A (001) film of ScN (about 11 Å thick, with Al for the outermost Sc) was studied in revPBE, where its electron affinity (EA) equals 4.93 eV.